Calculated properties

Crystal	Space group	System	Method	Result	experimental value
Nd2NiSb4	P-4m2, #115	-	r2SCAN meta-GGA	mass per unit volume 7.47 g/cm3; energy relative to competing phases 10 meV atom⁻¹; N(EF) 0.45 per eV per atom	-
BaSnSb2	Pnma, #62	element: Sn	r2SCAN+rVV10, harmonic	r2SCAN wavenumber of the lowest Γ-point optical phonon (negative when imaginary) 31 cm^-1; r2SCAN wavenumber of the highest optical mode at Γ excluding the non-analytical term 164 cm^-1; softest cell-doubling zone-boundary phonon in r2SCAN (imaginary frequencies given as negative) 14 cm^-1; r2SCAN most negative phonon frequency (0 if no imaginary modes) 0 cm^-1; highest lattice vibrational frequency from the r2SCAN meta-GGA 164 cm^-1; average phonon frequency ⟨ω⟩ calculated with r2SCAN 89 cm^-1	-
WAl4	Cm, #8	-	r2SCAN meta-GGA	mass per unit volume 6.12 g/cm3; energy relative to competing phases 34 meV atom⁻¹; atomization energy per atom 4.62 eV per atom; N(EF) 0.33 per eV per atom	density 6.04 g/cm³ (X-ray)
BaAuO2	C2/m, #12	-	HSE06, on the structure from r2SCAN, of the electrons alone, at long wavelengths	birefringence at the HSE06 level 0.402; index of refraction calculated with HSE06 2.214	-